Computed values

Compound; Case; Method; Remark; Result
gas-phase dissociative electron attachment e⁻ + tBuCl → tBu + Cl⁻; parent molecule: tert-butyl chloride; CCSD(T)//ωB97X-D3(BJ); not checked against measurements; thermochemical threshold E_th(0 K) 0.09 eV
a-Si₃N₄ slab terminated by NH₂ (4.3 nm⁻²) and NH (4.3 nm⁻²); "MoO2Br2 adsorbed on a full inhibitor layer of acetylacetone (enol) (bound by Hacac + NH2* → C5H7O2* + NH3; 3.4 per nm²), 1.16 nm² surface unit cell, gas-phase pressure of 10 Pa"; transition-state theory on optB88-vdW//r²SCAN+rVV10; "not checked against measurements; one patch of a glass that a learned potential made; the slab has a lower form; with estimated vibrations"; log10 of the equilibrium site occupancy (fraction of sites) by the intact molecule at 400 °C, neglecting reactions -6.0